DFT results

rev-vdW-DF2 run on Mg2HgO3 (C2/m) finished: formation energy from the elements = -1.93 eV atom⁻¹
optPBE-vdW run on Zr2Sn2SSe7 (P3m1) finished: formation energy from the elements = -0.88 eV atom⁻¹
HSE06 run on In4Al3P5Sb2 (Cm) finished: formation energy from the elements = -0.38 eV atom⁻¹
r²SCAN run on MnNi2 (I41/amd) (remark: doubtful: it includes the strain energy of another functional's geometry) finished: formation energy from the elements = -0.19 eV atom⁻¹
PET-OMat-S (machine-learned potential) run on Mo2W2Pd7Pt (Pmm2) finished: formation energy from the elements = -0.14 eV atom⁻¹
SevenNet-0 (machine-learned potential) run on CrAlSe3 (P21/m) (remark: doubtful: it includes the strain energy of another functional's geometry) finished: formation energy from the elements = -0.68 eV atom⁻¹
r²SCAN run on Mo4Ru5Rh3Co4 (Fmm2) (remark: doubtful: it includes the strain energy of another functional's geometry) finished: formation energy from the elements = 0.02 eV atom⁻¹
PBEsol run on Cd4SSe2Te (Amm2) finished: formation energy from the elements = -0.51 eV atom⁻¹
MACE-MPA-0 (machine-learned potential) run on Ca2PtAu (P4/mmm) finished: formation energy from the elements = -0.85 eV atom⁻¹
TPSS run on Mg3Al2SiO8 (Cm) (remark: doubtful: it includes the strain energy of another functional's geometry) finished: formation energy from the elements = -2.78 eV atom⁻¹
r2SCAN+rVV10 run on Fe2Co3Ni4 (C2/m) finished: formation energy from the elements = -0.05 eV atom⁻¹
r2SCAN+D3(BJ) run on AgAlO2 (silver aluminum oxide) (I-42d) (remark: doubtful: it includes the strain energy of another functional's geometry) finished: formation energy from the elements = -2.15 eV atom⁻¹
GAM run on Cu4CaCdSi2Te8 (Amm2) (remark: doubtful: it includes the strain energy of another functional's geometry) finished: formation energy from the elements = -0.15 eV atom⁻¹
PET-OMat-S (machine-learned potential) run on MgTiCuIn (P4mm) finished: formation energy from the elements = -0.11 eV atom⁻¹
MACE-MPA-0 (machine-learned potential) run on Ni2CuTe4S2 (Cm) (remark: doubtful: it includes the strain energy of another functional's geometry) finished: formation energy from the elements = -0.14 eV atom⁻¹
SevenNet-l3i5 (machine-learned potential) run on Sc3GeTe2 (Fddd) finished: formation energy from the elements = -1.12 eV atom⁻¹
PBEsol run on FeCoPt3Ni4 (Cm) finished: formation energy from the elements = -0.11 eV atom⁻¹
optB86b-vdW run on AgAu3Sb (C2/c) (remark: doubtful: it includes the strain energy of another functional's geometry) finished: formation energy from the elements = 0.03 eV atom⁻¹
r²SCAN run on La4Sn3 (I-43d) finished: formation energy from the elements = -0.94 eV atom⁻¹
SevenNet-0 (machine-learned potential) run on Sr4Cu4Sc3AlN4 (I4mm) finished: formation energy from the elements = -0.52 eV atom⁻¹
PET-OMAD-S (machine-learned potential) run on YPtAg2 (I4/mmm) finished: formation energy from the elements = -0.57 eV atom⁻¹
PET-OMat-S (machine-learned potential) run on Ti4Cu2AlPt3 (Amm2) finished: formation energy from the elements = -0.61 eV atom⁻¹
optB88-vdW run on CsCaSbBr6 (P312) (remark: doubtful: it includes the strain energy of another functional's geometry) finished: formation energy from the elements = -1.66 eV atom⁻¹
HSE06 run on CaY5Ag3 (Amm2) (remark: doubtful: it includes the strain energy of another functional's geometry) finished: formation energy from the elements = -0.17 eV atom⁻¹
vdW-DF3-opt1 run on TaAu5 (C2/m) (remark: doubtful: it includes the strain energy of another functional's geometry) finished: formation energy from the elements = 0.00 eV atom⁻¹
r²SCAN run on TiRuO4 (P21/c) finished: formation energy from the elements = -2.23 eV atom⁻¹
SevenNet-l3i5 (machine-learned potential) run on MoPt3Ni3 (P63/m) finished: formation energy from the elements = -0.09 eV atom⁻¹
LDA run on GeSi3C3Sn (P3m1) (remark: doubtful: it includes the strain energy of another functional's geometry) finished: formation energy from the elements = 0.38 eV atom⁻¹
r²SCAN run on Ru3Rh3Co (R3m) finished: formation energy from the elements = 0.06 eV atom⁻¹
r2SCAN+rVV10 run on TiVSi4 (C2/m) finished: formation energy from the elements = -0.43 eV atom⁻¹
HSE06 run on Ca2Ti2SnO8 (C2/m) (remark: doubtful: it includes the strain energy of another functional's geometry) finished: formation energy from the elements = -2.93 eV atom⁻¹
PET-OMat-S (machine-learned potential) run on SrAu3Si2 (C2/m) finished: formation energy from the elements = -0.42 eV atom⁻¹